Calculated properties

With B3LYP-D4/C-PCM, we obtain for the first intermediate in the aqueous cleavage of the Zr-O bond of Zr(OH)3-OZr(OH)3 (a cluster model of ZrO2) by H2O2 (keeping its O-O bond) (3 further explicit waters, etchant at 1 mol/L, a path on which the metal first binds the new group; at this point: with the bond whole and a new group other than water on the metal) a Zr–O_LG distance (LG: leaving group) of 1.925 angstrom.